DFT results

Task: estimate the DFT-r2SCAN result for L10 AuPd [P4/mmm].
Answer: bulk resistivity × MFP, c direction 9.185 10⁻¹⁶ Ω m²

Q: What does DFT (LDA) give for Ni3In2Te2 [R-3m]?
A: The average DOS within approximately ±0.2 eV of the Fermi level is 0.542 states/eV per atom.

Q: What does HSE03 give for Co₄Ni [I4/m, #87]?
A: The average DOS within approximately ±0.4 eV of the Fermi level is 0.439 states/eV per atom, the electron spin polarization in an energy window around EF is -53.75 % and the largest on-site spin moment is 1.996 μ_B.

Q: What does PBE0 give for At₂Cs₂Na₂O [I4/mmm, #139]?
A: The c33 is 14.54 GPa, the c44 is 1.78 GPa and the ν_VRH is 0.322.

Task: estimate the WC result for BaIn₂La [P4/mmm, #123].
Answer: theoretical bandgap energy 0.0 eV

Task: estimate the AM05 result for Mo₃Ni₂ [C2/m, #12].
Answer: average DOS within approximately ±0.2 eV of the Fermi level 0.523 states/eV per atom

Task: estimate the DFT-r2SCAN result for BaS₅Sr₄ [I4/mmm, #139] (on the lattice of Sr4PbS5).
Answer: theoretical minimum vertical band gap 2.659 eV

Q: What does r2SCAN+D3(BJ)-ATM give for Li2InI3 [P-4m2] (at 4 GPa) (remark: without LO-TO splitting)?
A: The highest-frequency Γ mode without LO–TO splitting is 436 cm⁻¹.

Q: What does DFT (LDA) give for RuRh2Zn [Cmmm] (remark: doubtful: it includes the strain energy of another functional's geometry)?
A: The formation enthalpy is -0.1 eV/atom.

Q: What does DFT-HSE06 give for FrCs3Br4 [Cmmm]?
A: The theoretical bandgap energy is 5.3 eV.

Task: estimate the DFT-r2SCAN result for TlInSeCl6 [I-4] (-1.6% uniaxial strain along [001]).
Answer: E_strain 0.399 meV per atom and uniaxial normal stress (compression negative) -0.296 GPa

Q: What does DFT-HSE06 give for I₂NaO₆Rb [Pm, #6]?
A: The theoretical bandgap energy is 4.1 eV.

Q: What does MACE-MPA-0 (machine-learned potential) give for CuPt₃ [P4/mmm, #123]?
A: The V/N is 15 Å^3/atom.

Task: estimate the r2SCAN+D3(BJ)-ATM+SOC result for In₂LaN₄Sc [Cmmm, #65].
Answer: formation enthalpy -0.8 eV/atom

Task: estimate the LAK result for ScAg3As2O8 [C2/m] (at 2 GPa).
Answer: theoretical minimum vertical band gap 1.827 eV

Task: estimate the DFT-HSE06 result for BrMgSbTe₂ [C2/m, #12].
Answer: V/N 32 Å^3/atom

Q: What does DFT-r2SCAN give for AlBTi₂Zr [P4/mmm, #123]?
A: The V/N is 17 Å^3/atom.

Task: estimate the DFT-PBEsol result for K₂O₆RuSc [Amm2, #38].
Answer: formation enthalpy -1.7 eV/atom

Q: What does DFT-HSE06 give for C₃Ge₂Si₅ [I4̄m2, #119] (-1.6% biaxial strain in the (001) plane)?
A: The average DOS within approximately ±0.2 eV of the Fermi level is 0.141 states/eV per atom and the mean biaxial stress (tension positive) is -2.642 GPa.

Task: estimate the HISS result for AlPdRhZn [P4mm, #99].
Answer: V/N 14 Å^3/atom

Task: estimate the rev-vdW-DF2 result for Br₃Cu₂IK₆ [C2, #5] (remark: doubtful).
Answer: average electron effective mass 0.72 m_0

Task: estimate the DFT-HSE06 result for NaBC [P63/mmc] (+3% biaxial strain in the (0001) plane, other dimensions held).
Answer: theoretical bandgap energy 1.9 eV

Task: estimate the BEEF-vdW result for AlAsNSc [R3m, #160] (on the lattice of GaAlNAs).
Answer: average DOS within approximately ±0.2 eV of the Fermi level 0.121 states/eV per atom

Q: What does DFT-PBEsol give for Sr2Ru4Si3Ge [Amm2]?
A: The average DOS within approximately ±0.2 eV of the Fermi level is 0.398 states/eV per atom.